Computed values

HSE06 predicts that Mg₄IrAuIn₂ [P6̄m2] has a calculated band gap of 0.00 eV.